Computed values

At the r²SCAN level, the (110) surface of Mg3La4Y [P4/mmm] (13.6 Å film) shows an E$_{vac}$ − E$_{F}$ of 3.0 eV.
At the DFT-LDA level, a (110)-oriented ScTiCo$_{2}$ surface [P4/mmm, no. 123] (t$_{film}$ = 4.2 Å) shows an E$_{vac}$ − E$_{F}$ of 3.8 eV.
At the r²SCAN+rVV10 level, a (100)-oriented TiVGe surface [P4/nmm, no. 129] (t$_{film}$ = 10.6 Å) shows an E$_{vac}$ − E$_{F}$ of 4.2 eV.
According to r²SCAN, a (110) thin film of MgScAu$_{2}$ (≈9 Å thick, Au → Cu substitution at the outermost Au sites) has an E$_{vac}$ − E$_{F}$ of 3.5 eV.
According to HISS, a (10$\bar{1}$0) thin film of La$_{3}$Pt$_{2}$NiSn$_{3}$ (film thickness ~13 Å, plane indexed on the ordered lattice, Y replacing the outermost La atoms) has an E$_{vac}$ − E$_{F}$ of 3.4 eV.
At the HSE level, the (101) surface of Y5RhPd4 [P4/mmm] (6.8 Å film) shows an E$_{vac}$ − E$_{F}$ of 3.6 eV.
According to r²SCAN, a (001)-oriented Sr$_{2}$In$_{2}$Al surface [C2/m, no. 12] (t$_{film}$ = 10.5 Å) has an E$_{vac}$ − E$_{F}$ of 2.9 eV.
At the r²SCAN+rVV10 level, a (100)-oriented YCo$_{2}$AlC surface [Cmcm, no. 63] (t$_{film}$ = 7.6 Å) shows an E$_{vac}$ − E$_{F}$ of 4.3 eV.
According to GGA-PBEsol, the (100) surface of MgSnP [P4/nmm] (17.5 Å film) has an E$_{vac}$ − E$_{F}$ of 3.9 eV.
At the HSE level, the (10-10) surface of Sr2LaTe3 [P-3m1] (11.9 Å film) shows an E$_{vac}$ − E$_{F}$ of 3.3 eV.
According to GGA-PBEsol, a (110)-oriented Sc$_{5}$NiAg$_{4}$ surface [P4/mmm, no. 123] (t$_{film}$ = 4.6 Å) has an E$_{vac}$ − E$_{F}$ of 3.4 eV.
According to HSE, a nanosheet of triniobium octabromide (remark: doubtful) has an E$_{vac}$ − E$_{F}$ of 4.5 eV.
According to HSEsol, a nanosheet of PtSnNb$_{2}$S$_{8}$ [Pm, no. 6] (1-layer-thick film) has an E$_{vac}$ − E$_{F}$ of 6.0 eV.
According to GGA-PBEsol, a (001) thin film of scandium monogermanide (≈10 Å thick, Sc → Lu substitution at the outermost Sc sites) has an E$_{vac}$ − E$_{F}$ of 2.8 eV.
At the GGA-PBEsol level, a (001) thin film of IrPt (≈8 Å thick, Ir → Co substitution at the outermost Ir sites) shows an E$_{vac}$ − E$_{F}$ of 5.2 eV.
At the r²SCAN+rVV10 level, a (010)-oriented PdNi$_{2}$B surface [Cmcm, no. 63] (t$_{film}$ = 8.3 Å) shows an E$_{vac}$ − E$_{F}$ of 4.8 eV.